Computed values

[PBEsol on HSE06 geometries] wurtzite GaN, vacancy–Mn complex (V_Ga–Mn_Ga), charge -3, spin 2, about Cs symmetry, nucleus: Ga with 4 N at 1.90 to 1.95 Å, 3.23 Å from the atom with the most spin (remark: may be spin-contaminated): ⁶⁹Ga quadrupolar coupling constant CQ = -10.7 MHz, net unpaired spin inside the atomic Voronoi polyhedron = 0.013 electrons
[r2SCAN+rVV10] initially clean monoclinic WO₃(001) with 0.9 × 10¹⁴ O atoms per cm² replaced, each by 2 F atoms, 1.08 nm² cell: E_vac(modified) − E_vac(unmodified), each relative to the potential deep in the slab = 0.27 eV
[B3LYP-D4/C-PCM] transition state in the aqueous oxidation of the Si-Si bond of SiH(OSiH3)2-SiH3 (a cluster model of silicon's native oxide) by H2O2 with HF, 3 further explicit waters, etchant at 1 mol/L, its parts already together, one-step oxidation; at this point: 2 Si-O bonds form, Si-Si breaks, O-O breaks and 4 H transfers: distance between the central Si and the leaving Si = 2.437 angstrom, magnitude of the unstable-mode frequency = 478 cm-1, length of the forming Si–O bond = 1.773 angstrom, angle between the forming bond and the leaving-group bond = 75 deg
[HSE06 on r2SCAN+rVV10 geometries] vacancy-compensated Hf-doped rocksalt Zn₀.₆₇Mg₀.₃₃O (Hf on 4.17% and vacancies on 4.17% of all cation sites), stress-free, one quasi-random Zn28Mg16Hf2O48 cell (remark: the same calculation in r2SCAN+rVV10 missed its lab check): energy relative to the wurtzite-type (B4) structure = 51.2 meV per formula unit
[r2SCAN on HSE06 geometries] monoclinic HfO2 (P21/c), Br on O's site, charge +2, spin 1/2, on the O site with 3 Hf at a mean 2.08 Å, about C1 symmetry, nucleus: O with 3 Hf at 2.08 to 2.14 Å, 5.29 Å from the atom with the most spin (remark: this charge is never the stable one; in a test radical the isotropic part was over 25% off the all-electron value): isotropic hyperfine interaction with the oxygen-17 nucleus = -6.84 MHz, anisotropic ¹⁷O hyperfine coupling constant b (A∥ = a + 2b) = -4.45 MHz
[ωB97X-D3(BJ)] protonolysis reaction MoF₅ + (CH₃)₂NNH₂ → Mo(CH₃N(CH₃)NH)F₄ + HF in the gas phase: r(Mo–N) for the bond formed in the first product = 1.98 angstrom, BO_Mayer(Mo–N) of the new bond in product 1 = 1.59, Mo Hirshfeld charge (first product) = 0.92 e, H-F bond length in the second product (bond formed by the reaction) = 0.93 angstrom, MBO(H–F) for the new bond in the second product = 0.97
[TASK] C in place of Si close to the boundary between the SiO₂ film and the 4H-SiC(11̄00) substrate, 5.8 Å into the amorphous SiO2 from interface 1, at a site bonded to 4 O (remark: one site in one model; includes a wider rearrangement of the stack; not converged with the cell's size; its depth differs with its charge; the same calculation in HSE06 missed its lab check): disproportionation energy U_eff for 2 D^q → D^(q+1) + D^(q−1), q = 0 = 5.14 eV
[r2SCAN ΔSCF on r2SCAN+rVV10 geometries] hydroxylated anatase TiO₂(001) at a terminal OH coverage of 4.7 nm⁻², O atom (in Cl2HOTi; bonded to H and Ti, and to Ti of the surface) of the adsorbed product of the step O-TiCl3* + H2O → O-TiCl2(OH)* + HCl (earlier: TiCl4 binds at O-H and loses Cl as HCl), coverage 0.78 per nm² (remark: its lab check passed, but had no case like this; the real surface's full reconstruction is left out; the product may have lower forms): O 1s relative binding energy (substrate line set to zero) = 1.71 eV, O 1s CLS in the initial-state approximation, relative to the substrate peak = 0.37 eV